DFT results

r2SCAN meta-GGA run on Al3Be5B4 in I-42m, no. 121 finished: logarithmically averaged phonon energy ħω_log = 53.1 meV, twice the first moment of the Eliashberg function α²F(ω) in r2SCAN = 938 meV²
r2SCAN meta-GGA run on BiThSb in I4/mmm, no. 139 finished: electrical resistivity of a square nanowire 8 nm wide at 300 K (r2SCAN) = 41.9 micro-ohm cm
HSE06+D3 run on double perovskite Cs2AgAsCl6 in Fm-3m finished: net magnetic moment μ = 0.00 μB/atom
Boltzmann equation in PET-MAD, on a structure that the potential relaxed and DFT didn't run on Rb2Al2B2O7 in P312, temperature: 300 finished: ratio of coherences' conductivity κ_C to total lattice thermal conductivity at 300 K (Boltzmann equation, machine-learned force field) = 58 %, Γ_4ph/Γ_total of heat-carrying modes (300 K, BTE, ML potential) = 15 %, phonon mean free path at which the normalized cumulative κ_L reaches 0.5 (BTE with an MLFF, T = 300 K) = 1.4 nm
r2SCAN meta-GGA run on B2SeS in R3m, no. 160 finished: ρ = 3.49 g/cm3, cohesion energy = 4.78 eV per atom
r2SCAN+rVV10 run on In2SeS in R3m, no. 160 finished: electron DOS mass = 0.15 m_0, electron effective mass in the lightest direction = 0.13 m_0, maximum directional electron effective mass = 0.18 m_0, vertical energy gap from the conduction band edge to the next band up = 1.84 eV, m*_DOS,h = 0.93 m_0, minimum eigenvalue of the hole effective-mass tensor = 0.15 m_0
r2SCAN meta-GGA run on TcReTi in P3m1, no. 156 finished: E_form = -0.42 eV per atom
BEEF-vdW run on BiPtBa4P in P4/mmm, no. 123, compare: mixture finished: BEEF-vdW formation energy = -0.942 eV per atom, formation energy uncertainty from the BEEF-vdW ensemble = 0.176 eV per atom, uncertainty in the energy above the competing-phase mixture = 28 meV/atom, fraction of the ensemble in which it is lower in energy than the mixture of competing phases = 2 %
r2SCAN, from the optical spectrum run on Pt3Mg4Sb4 in P-43m, no. 215 finished: plasma frequency of the Drude term = 3.32 eV
HSE06 hybrid DFT run on CuBSeS in Cc, no. 9 finished: calculated E_g^dir = 2.37 eV
phonons alone in r2SCAN, at 300 K run on Tl2AuPd4Se2 in P4/mmm, no. 123 finished: r2SCAN electron mean free path at 300 K = 4.8 nm
r2SCAN+rVV10 run on AlTlSe2 in I4/mcm, no. 140 finished: electron effective mass m* = 0.29 m_0